crystal; space group; theory; HSE06 k-linear spin-splitting coefficient at the CBM [eV Å]; HSE06 Rashba fraction of the CBM spin texture [%]; valley splitting at the valence band maximum (HSE06) [meV]; offset of the smallest direct gap above the band gap from the HSE06 hybrid functional with spin-orbit interaction [eV]
InAlSb2; P-4m2; HSE06 with spin-orbit coupling; 0.04; 0.00; 0.000; 0.00